First-principles data

When a Ge-for-Ga substitution (site 1 of 4) in trigonal Ga4Te2SeS [P3m1, no. 156] (sublattice concentration 1/16) is calculated with DFT (LDA) (remark: doubtful: it includes the strain energy of another functional's geometry), the ΔE_sub is 1.08 eV.

We ran PW91 on the (11-20) surface of rhombohedral BeGeAs2 [R3m, no. 160] (3.8 Å thin film) and found that its ionisation energy is 5.34 eV.